Computed values

r2SCAN+rVV10 gives Pb15FeS48 in Cm a ΔE_f of -0.24 eV/atom.